Computed values

formula & space group & method & photon-energy span of the optically clear window above the lowest-lying plasmon mode [eV] & width of the energy window where the principal components of Re ε differ in sign [eV] & metric chroma (C*) & color coordinate L* & CIELAB a* & b* color value (+ yellow, − blue) \\
\hline
strontium copper germanide SrCuGe & P-6m2 & r²SCAN & 0.00 & 0.38 & 12 & 85 & -6 & 11 \\
sodium bismuth telluride Na$_{4}$Bi$_{2}$Te & I4/mmm & r²SCAN & 0.12 & 2.40 & 30 & 84 & -9 & 29 \\
barium gold oxide BaAuO$_{2}$ & P4/mmm & r2SCAN+rVV10 & 0.09 & 1.73 & 36 & 52 & 34 & -11 \\
columbium carbide (NbC) & P6$_{3}$/mmc & r²SCAN & 0.00 & 0.00 & 15 & 71 & 14 & -3 \\
potassium zirconium sulfide KZrS$_{2}$ & R-3m & r2SCAN+rVV10 & 0.86 & 1.18 & 23 & 43 & 2 & -23 \\
intermetallic Li$_{4}$Pd$_{3}$Bi$_{3}$ & I-4m2 & r²SCAN & 0.00 & 0.00 & 54 & 85 & 3 & 54 \\
KNa2Bi3 & Pmmm & r2SCAN+rVV10 & 0.19 & 2.27 & 4 & 83 & 2 & -3 \\
lutetium bismuth oxide Lu$_{2}$BiO$_{2}$ & I4/mmm & r2SCAN+rVV10 & 0.52 & 1.99 & 49 & 71 & 20 & 45 \\